Computed values

Within r²SCAN, Br on O's site in monoclinic HfO2 in P21/c (charge +1, on the O site with 3 Hf at 2.04 to 2.14 Å) is found to have a Bader charge of Hf (mean over 2 atoms 2.5 Å from the defect's centre) of 2.55 e, a Bader charge of O (one atom 2.6 Å from the defect's centre) of -1.29 e, a Bader charge of Hf (one atom 2.7 Å from the defect's centre) of 2.60 e, a Bader charge of O (one atom 2.7 Å from the defect's centre, the lower in value of 2 sorts there) of -1.36 e, a Bader charge of O (one atom 2.7 Å from the defect's centre, the higher in value of 2 sorts there) of -1.30 e and a Bader charge of O (one atom 2.8 Å from the defect's centre) of -1.35 e.